DFT results

otherwise H-covered 4H-SiC(000-1), reaction Cl* + H* → HCl(g) (recombinative desorption) at two neighbouring top atoms (C-Cl and C-H), 0.98 nm² cell
functional: rev-vdW-DF2//r²SCAN+rVV10
remark: r2SCAN+rVV10 missed its lab check on barriers; its electronic state is in doubt; the saddle may be that of another motion
reverse activation energy, taken as the largest rise from a minimum to a saddle point: 0.05 eV

(NH2 + H)/AlN(10-10) at a coverage of one NH2 on each surface Al and one H on each surface N, reaction N-H* + AlH3(NMe3) → N-AlH2(NMe3)* + H2 (first ligand exchange), simulation cell of area 0.93 nm²
functional: RPBE//r²SCAN+rVV10
remark: r2SCAN+rVV10 missed its lab check on barriers; a higher saddle may lie on the way; a lower path may exist; other bonds change too
reverse barrier height measured from the adsorbed product state: 1.85 eV

2×2-reconstructed GaN(0001) surface with N adatoms and H coverage, reaction SiH2Cl2(g) + H* → SiH2Cl* + HCl(g) (exchange with a surface group; the molecule's Cl atom bonds to the surface group's H atom, and the rest of the molecule stays on the surface) at a surface N adatom, surface supercell of 1.05 nm²
functional: rev-vdW-DF2//r²SCAN+rVV10
remark: not checked against measurements; a higher saddle may lie on the way; the saddle covers only a later part of the step; the saddle covers only part of the step; the saddle may be that of another motion
reverse reaction barrier relative to the adsorbed product state: 0.03 eV

amorphous Si3N4 surface bearing 4.3 fluorine atoms and 4.3 NH groups per square nanometer, etch step (*N)2(*NH)SiF + HF(g) → (*N)2SiF2···*NH2 (HF adding across the Si-N back bond (to *NH)), the Si of the starting SiFN₃ unit, with bonds of 1.59 Å to F and 1.69, 1.80, 1.84 Å to N, 1.16 nm² cell
functional: r²SCAN+rVV10
remark: this method missed its lab check on barriers; its edge-sharing tetrahedra may be unusually reactive; one patch of a glass that a learned potential made; one site of one small amorphous model; other bonds change too; the surface is metastable, as it has a lower form
reverse barrier: 4.10 eV